Formula	Space group	System	Theory	Remark	Result
hexagonal gallium nitride	-	nickel replacing gallium (NiGa), in its lowest form at each charge	DFT-r2SCAN	not checked against measurements	algebraically smallest eigenvalue of P_ij, the elastic dipole tensor, in the 0 charge state (positive if the crystal expands) -0.9 eV; P_2 (q = 0), elastic dipole tensor eigenvalue with P_1 ≤ P_2 ≤ P_3 (positive for expansion) -0.9 eV; elastic dipole tensor, max. principal value (q = 0, > 0 for expansion) -0.7 eV
monoclinic hafnium oxide	-	interstitial manganese atom (Mn_i), in the lowest form on its migration path	DFT-PBEsol	a rival form or path lies close; the supercell may bias an open shell's anisotropy; not checked against measurements	lowest diagonal component of the elastic dipole tensor in its principal axes, for charge state +3 and a Fermi level at the valence band edge (positive if it swells the crystal) 0.4 eV; second-largest principal value of the elastic dipole tensor P_ij at q = +3 with the Fermi level at the valence band edge (positive sign for expansion) 9.9 eV; highest principal component of the elastic dipole tensor, P_max (charge state +3, Fermi level at the valence band maximum, positive for expansion of the host) 18.0 eV
3C-SiC	F-43m	vacancy of C next to a vacancy of Si, in its lowest form at each charge	DFT-HSE06	not checked against measurements	lowest diagonal component of the elastic dipole tensor in its principal axes, for charge state +1 and a Fermi level at the valence band edge (positive if it swells the crystal) -4.3 eV; second-largest principal value of the elastic dipole tensor P_ij at q = +1 with the Fermi level at the valence band edge (positive sign for expansion) -1.6 eV; highest principal component of the elastic dipole tensor, P_max (charge state +1, Fermi level at the valence band maximum, positive for expansion of the host) 7.4 eV
cubic yttrium oxide	Ia-3, No. 206	chlorine replacing oxygen (ClO), in its lowest form at each charge	DFT-r2SCAN	not checked against measurements	lowest diagonal component of the elastic dipole tensor in its principal axes, for charge state +1 and a Fermi level at the valence band edge (positive if it swells the crystal) 5.1 eV; second-largest principal value of the elastic dipole tensor P_ij at q = +1 with the Fermi level at the valence band edge (positive sign for expansion) 10.0 eV; highest principal component of the elastic dipole tensor, P_max (charge state +1, Fermi level at the valence band maximum, positive for expansion of the host) 17.9 eV
wurtzite AlN	P63mc	Cd on Al's site, in its lowest form at each charge	DFT-HSE06	not checked against measurements	algebraically smallest eigenvalue of P_ij, the elastic dipole tensor, in the 0 charge state (positive if the crystal expands) 9.9 eV; P_2 (q = 0), elastic dipole tensor eigenvalue with P_1 ≤ P_2 ≤ P_3 (positive for expansion) 15.2 eV; elastic dipole tensor, max. principal value (q = 0, > 0 for expansion) 15.2 eV
diamond cubic silicon	-	indium–carbon defect pair (InSi–CSi), in its lowest form at each charge	DD-r2SCAN	-	algebraically smallest eigenvalue of P_ij, the elastic dipole tensor, in the 0 charge state (positive if the crystal expands) -13.2 eV; P_2 (q = 0), elastic dipole tensor eigenvalue with P_1 ≤ P_2 ≤ P_3 (positive for expansion) -6.4 eV; elastic dipole tensor, max. principal value (q = 0, > 0 for expansion) -3.0 eV
alpha-Al2O3	R-3c	vacancy of Al, in its lowest form at each charge	HSEsol	the supercell may bias an open shell's anisotropy; not checked against measurements	lowest diagonal component of the elastic dipole tensor in its principal axes, for charge state -2 and a Fermi level at the valence band edge (positive if it swells the crystal) 0.3 eV; second-largest principal value of the elastic dipole tensor P_ij at q = -2 with the Fermi level at the valence band edge (positive sign for expansion) 10.7 eV; highest principal component of the elastic dipole tensor, P_max (charge state -2, Fermi level at the valence band maximum, positive for expansion of the host) 13.1 eV
beta-silicon nitride	-	interstitial boron atom (B_i), in the lowest form on its migration path	DFT-PBEsol	a rival form or path lies close; not checked against measurements	lowest diagonal component of the elastic dipole tensor in its principal axes, for charge state -1 and a Fermi level at the valence band edge (positive if it swells the crystal) 1.4 eV; second-largest principal value of the elastic dipole tensor P_ij at q = -1 with the Fermi level at the valence band edge (positive sign for expansion) 16.4 eV; highest principal component of the elastic dipole tensor, P_max (charge state -1, Fermi level at the valence band maximum, positive for expansion of the host) 29.6 eV
β-gallium oxide	C2/m, No. 12	tungsten replacing gallium (WGa), in its lowest form at each charge	DFT-HSE06	the supercell may bias an open shell's anisotropy; not checked against measurements	lowest diagonal component of the elastic dipole tensor in its principal axes, for charge state +2 and a Fermi level at the valence band edge (positive if it swells the crystal) 3.0 eV; second-largest principal value of the elastic dipole tensor P_ij at q = +2 with the Fermi level at the valence band edge (positive sign for expansion) 6.4 eV; highest principal component of the elastic dipole tensor, P_max (charge state +2, Fermi level at the valence band maximum, positive for expansion of the host) 8.8 eV
α-quartz SiO2	P3221	Be on Si's site, in its lowest form at each charge	DD-r2SCAN	not checked against measurements	lowest diagonal component of the elastic dipole tensor in its principal axes, for charge state -2 and a Fermi level at the valence band edge (positive if it swells the crystal) -2.7 eV; second-largest principal value of the elastic dipole tensor P_ij at q = -2 with the Fermi level at the valence band edge (positive sign for expansion) -0.2 eV; highest principal component of the elastic dipole tensor, P_max (charge state -2, Fermi level at the valence band maximum, positive for expansion of the host) 0.5 eV
wurtzite zinc oxide	-	vacancy–lithium defect pair (VO–LiZn), in its lowest form at each charge	DFT-r2SCAN	not checked against measurements	lowest diagonal component of the elastic dipole tensor in its principal axes, for charge state -1 and a Fermi level at the valence band edge (positive if it swells the crystal) -12.2 eV; second-largest principal value of the elastic dipole tensor P_ij at q = -1 with the Fermi level at the valence band edge (positive sign for expansion) -11.9 eV; highest principal component of the elastic dipole tensor, P_max (charge state -1, Fermi level at the valence band maximum, positive for expansion of the host) -7.8 eV
IGZO	P2/m, No. 10	nitrogen–aluminum defect pair (NO–AlGa), with its cations ordered, in its lowest form at each charge	DFT-HSE06	the pair may not be bound; the supercell may bias an open shell's anisotropy; not checked against measurements	algebraically smallest eigenvalue of P_ij, the elastic dipole tensor, in the 0 charge state (positive if the crystal expands) -2.1 eV; P_2 (q = 0), elastic dipole tensor eigenvalue with P_1 ≤ P_2 ≤ P_3 (positive for expansion) -1.0 eV; elastic dipole tensor, max. principal value (q = 0, > 0 for expansion) -0.8 eV
HfZrO4	Pc	Mg on Hf's site next to N on O's site, an ordered alloy, in its lowest form at each charge	DD-r2SCAN	not checked against measurements	lowest diagonal component of the elastic dipole tensor in its principal axes, for charge state +3 and a Fermi level at the valence band edge (positive if it swells the crystal) 3.5 eV; second-largest principal value of the elastic dipole tensor P_ij at q = +3 with the Fermi level at the valence band edge (positive sign for expansion) 6.8 eV; highest principal component of the elastic dipole tensor, P_max (charge state +3, Fermi level at the valence band maximum, positive for expansion of the host) 17.5 eV